DFT results

compound & system & functional & remark & ΔφBn on switching P from pointing toward the electrode to pointing away from it [eV] \\
\hline
a shorted capacitor of polar (Pca21) Hf0.5Zr0.5O2 (111) between Mo(111) electrodes & 6 cation planes thick, ordered alloy, bcc Mo strained to fit the film, abrupt single-domain model, polarization counted from cubic fluorite & RPBE on r²SCAN+rVV10 geometries & the same calculation in r2SCAN+rVV10 missed its lab check; the electrode is strained by up to 7.2%; includes any change in the interface's bonding & -0.26 \\
shorted metal-ferroelectric-metal structure of Pca2_1 Hf₀.₅Zr₀.₅O₂(111) with Ru(0001) as top and bottom electrodes & 6 cation planes thick, ordered alloy, hcp Ru strained to fit the film, abrupt single-domain model, polarization counted from cubic fluorite, with 1/4 O removed for each outermost cation at its top interface, at the top electrode & PBEsol with a finer k-mesh on r²SCAN+rVV10 geometries & the same calculation in r2SCAN+rVV10 missed its lab check; includes any change in the interface's bonding & -0.17 \\